Simulation summary

According to PBEsol ΔSCF on r2SCAN+rVV10 geometries, a Cl atom (bonded to B, and to Si of the surface) of intact adsorbed BCl3 on bare NiSi(010), in the setting Pnma, whose b is the shortest axis (coverage 0.89 per nm²) (remark: not checked against measurements; the thin slab distorts; the surface is metastable, as it has a lower form; at best metastable, as a reacted form is lower) has a Cl 2p3/2 binding energy shift relative to Cl bonded to B in gas-phase BCl3 (work function of the adsorbate-free surface added) of -2.67 eV.
According to ωB97M-V without VV10//ωB97X-D3(BJ), gaseous Mo(CO)3(NH3) (name: amminetricarbonylmolybdenum) has a permanent electric dipole moment of 9.58 D.
According to r2SCAN meta-GGA, an In atom (bonded to 6 O; 3.80 Å from the defect) at an O vacancy holding two H (charge 0; as two H on metals; the missing O was bonded to 3 In; nearest metals In at 1.9 Å, In at 2.1 Å, In at 2.1 Å, In at 3.7 Å and In at 3.7 Å) in a-InGaO (In:Ga = 3:1) (remark: such values missed their lab check, which had only other elements; a learned potential made the glass) has an indium-115 quadrupolar coupling C_Q of 200 MHz and a quadrupolar asymmetry of 0.81.
At the CCSD(T)//ωB97X-D3(BJ) level, the reaction MoH2Cl3(g) + e⁻ → MoHCl3⁻(g) + H(g) (remark: not checked against measurements) shows a thermodynamic threshold energy at 0 K of -0.56 eV.